First-principles data

We ran CCSD(T)//ωB97X-D3(BJ) on the gas-phase dissociation Me2NNH2 → (CH3)2NNH + H (parent molecule: 1,1-dimethylhydrazine) (remark: not checked against measurements) and found that its BDE(0 K) is 3.42 eV.
When gaseous HfF(NH2) (name: amidofluorohafnium) is calculated with CCSD(T)//ωB97X-D3(BJ) (remark: not checked against measurements; the spin-orbit correction may lower a closed shell slightly too much), the first vertical ionization energy is 7.34 eV, the adiabatic IE is 7.10 eV, the vertical EA is 0.26 eV and the adiabatic EA is 0.37 eV.